compound  symmetry  system  method  result
Pd3In  Pm-3m  Fe substituting for In, 1 in 8  mBEEF  density of electronic states g(E) within roughly 0.4 eV on either side of the Fermi level 0.716 states/eV per atom; spin polarization near the Fermi level -8.84 %; total spin moment per cell 5.832 μB; maximum atom-resolved spin moment 3.570 μB
WCs2ClBr5  I4mm  neutral native W interstitial (W_i), 36 atoms per supercell  hybrid DFT (HSE06)  density of electronic states g(E) within roughly 0.4 eV on either side of the Fermi level 0.429 states/eV per atom